{"compound": "Pt(CH3)2(CO)2 + NH3 + H2 thermal ALD of Pt on an Pt(111) substrate, reactants dosed in the order listed", "system": "doses: 10 Pa for 2 s then 100 Pa for 10 s then 100 Pa for 10 s, with 5 s purges", "method": "a mean-field microkinetic model on rev-vdW-DF2 (worse than guessing on published processes)", "remark": "this model missed its lab check; the model has no sink for the precursor's carbon, so any that stays limits growth; no sign that the precursor is stable; saturation is unsure, as dense layers rebuild the surface; the precursor may go on decomposing, so the real window may end far lower; the film may be impure", "ALD process window, max. temperature (50–400 °C scanned) [°C]": 400}